Simulation summary

| Formula | Case | Theory | Remark | Result |
|---|---|---|---|---|
| (001)-oriented monoclinic HfO2 on amorphous SiO2 | Hf atom (bonded to 6 O at 2.03 to 2.15 Å; 2.3 Å from the defect's centre; 6.2 Å into the monoclinic HfO2 from the other interface) at an O vacancy (charge +2; 5.9 Å into the monoclinic HfO2 from the interface) in a stack | PBEsol ΔSCF on HSE06 geometries | atoms' shifts narrowly missed their lab check; one small model of the interface; the frozen core made Hf's shifts 21% too large in test molecules | core-level Hf 4f binding-energy shift (relative to the same atom without the defect) 0.43 eV; initial-state part of the Hf 4f shift (relative to the same atom without the defect) 0.43 eV; final-state (screening) part of the Hf 4f shift (relative to the same atom without the defect) 0.00 eV |
| monoclinic hafnium oxide | C–Sr defect pair (C_O–Sr_Hf), charge -2, on the O site with 3 Hf at 2.04 to 2.14 Å, atom: Hf with 6 O at 1.97 to 2.49 Å and 1 C at 2.11 Å, 2.1 Å from the defect | PBEsol ΔSCF on r2SCAN geometries | such values missed their lab check, which had only other elements; the frozen core may make Hf's shifts 10 to 20% too large | core-level Hf 4f binding-energy shift (relative to the perfect crystal) -1.28 eV |